Simulation summary

[optB88-vdW+U] monoclinic ordered Mg0.75Zn0.25O (C2/m), Li_Mg defect (site 3 of 3), 1-in-12 replacement: net spin magnetic moment per cell = 0.989 Bohr magnetons, largest single-site spin moment (m_max) = 0.177 Bohr magnetons
[r²SCAN+rVV10] trirutile Ta2VO6, Nb_V defect, 1-in-4 replacement (remark: not the ground state): net spin magnetic moment per cell = 8 Bohr magnetons, largest single-site spin moment (m_max) = 2.199 Bohr magnetons
[MS0] tetragonal ordered In0.2Al0.8P0.4As0.6 (I-4m2), Ti_In defect, 1-in-5 replacement: net spin magnetic moment per cell = 1.001 Bohr magnetons, largest single-site spin moment (m_max) = 0.915 Bohr magnetons
[rVV10] trigonal ordered In0.75Ga0.25Se0.5S0.5 (P3m1), As_S defect (site 4 of 4), 1-in-12 replacement (remark: doubtful: the moment doesn't fit the electron count, so bands are partly filled on this k-mesh): net spin magnetic moment per cell = 0.550 Bohr magnetons, largest single-site spin moment (m_max) = 0.080 Bohr magnetons
[r²SCAN] monoclinic Zn2V3O8 (C2/m), Nb_V defect (site 1 of 2), 1-in-6 replacement: net spin magnetic moment per cell = 2 Bohr magnetons, largest single-site spin moment (m_max) = 1.458 Bohr magnetons
[r²SCAN] TiMnCoGe (F-43m), Ga substituting for Ge, 1 in 8 (remark: doubtful: two programs disagree under PBEsol): net spin magnetic moment per cell = 0.396 Bohr magnetons
[r²SCAN] rhombohedral BiFeO3 (R3c), Cu substituting for Fe, 1 in 8: net spin magnetic moment per cell = 3 Bohr magnetons, largest single-site spin moment (m_max) = 3.877 Bohr magnetons
[r²SCAN] trigonal SrMn2Sb2 (P-3m1), Si_Sb defect, 1-in-12 replacement (remark: doubtful): net spin magnetic moment per cell = 0.111 Bohr magnetons, largest single-site spin moment (m_max) = 4.362 Bohr magnetons
[LDA] Hg2ZnO3 (Cmc21), neutral Zn vacancy, 36-atom cell (remark: doubtful: the moment doesn't fit the electron count, so bands are partly filled on this k-mesh): net spin magnetic moment per cell = 0.737 Bohr magnetons, largest single-site spin moment (m_max) = 0.149 Bohr magnetons
[r²SCAN+rVV10] CoVO4 (C2/m), Hf substituting for V, 1 in 6 (remark: doubtful: the run may have ended in a false, metastable or unconverged electronic or spin state): net spin magnetic moment per cell = 3 Bohr magnetons, largest single-site spin moment (m_max) = 1.677 Bohr magnetons
[r²SCAN+rVV10] ordered In0.5Ga0.5S0.5Se0.5, Pb_Ga defect in a sheet, 1-in-9 replacement: net spin magnetic moment per cell = 1 Bohr magnetons, largest single-site spin moment (m_max) = 0.120 Bohr magnetons
[PBEsol+U] orthorhombic ordered Mg0.75Cd0.125Zn0.125O (Cmmm), Cu_Mg defect (site 2 of 2), 1-in-12 replacement: net spin magnetic moment per cell = 0.998 Bohr magnetons, largest single-site spin moment (m_max) = 0.651 Bohr magnetons
[r²SCAN+rVV10] stannite Cu2CdSnS4 (I-42m), Te substituting for Cu, 1 in 8 (remark: doubtful: the moment doesn't fit the electron count, so bands are partly filled on this k-mesh): net spin magnetic moment per cell = 0.640 Bohr magnetons, largest single-site spin moment (m_max) = 0.144 Bohr magnetons
[GGA-PBEsol] TiSi7C8 (P3m1), N substituting for C (site 4 of 8), 12.5% N (remark: doubtful): net spin magnetic moment per cell = 0.111 Bohr magnetons, largest single-site spin moment (m_max) = 0.059 Bohr magnetons
[GAM] rhombohedral Ba4NiO6 (R-3c), Li_i[0] defect, supercell size: 44 atoms: net spin magnetic moment per cell = 1 Bohr magnetons, largest single-site spin moment (m_max) = 0.652 Bohr magnetons
[GGA-PBEsol] tetragonal B4P2AsSb (P-4m2), P_i[0] defect, supercell size: 32 atoms (remark: doubtful): net spin magnetic moment per cell = 0.334 Bohr magnetons, largest single-site spin moment (m_max) = 0.040 Bohr magnetons
[LDA] tetragonal ScGe2TaO8 (I-4), Ta_Ge[0] defect (site 1 of 2), supercell size: 24 atoms: net spin magnetic moment per cell = 0.982 Bohr magnetons, largest single-site spin moment (m_max) = 0.490 Bohr magnetons
[GGA-PBEsol] CaAsN (P21/m), neutral As vacancy, 48-atom cell (remark: doubtful): net spin magnetic moment per cell = 0.333 Bohr magnetons, largest single-site spin moment (m_max) = 0.051 Bohr magnetons
[HSE06] cubic BaSrPt (F-43m), Cu_Pt defect, 1-in-8 replacement (remark: doubtful): net spin magnetic moment per cell = 0.500 Bohr magnetons, largest single-site spin moment (m_max) = 0.026 Bohr magnetons
[HSE12s] trigonal V2SnO6 (P-31m), Sn_i[0] defect, supercell size: 27 atoms: net spin magnetic moment per cell = 10 Bohr magnetons, largest single-site spin moment (m_max) = 1.357 Bohr magnetons
[GGA-PBEsol] monoclinic SrGeBr4 (C2), Ga_Ge defect, 1-in-6 replacement: net spin magnetic moment per cell = 1 Bohr magnetons, largest single-site spin moment (m_max) = 0.541 Bohr magnetons
[LDA+U] monoclinic gadolinium tantalate (GdTaO4) (P2/c), Mo_Ta defect, x_Mo = 25%: net spin magnetic moment per cell = 29 Bohr magnetons, largest single-site spin moment (m_max) = 6.869 Bohr magnetons
[MS-B86bl] trigonal In2AlPAs2 (P3m1), Si_As defect (site 3 of 4), 1-in-16 replacement (remark: doubtful: the moment doesn't fit the electron count, so bands are partly filled on this k-mesh): net spin magnetic moment per cell = 0.556 Bohr magnetons, largest single-site spin moment (m_max) = 0.073 Bohr magnetons
[r²SCAN] Na2PbI4 (Cmmm), Sb substituting for Pb, 1 in 4: net spin magnetic moment per cell = 1 Bohr magnetons, largest single-site spin moment (m_max) = 0.538 Bohr magnetons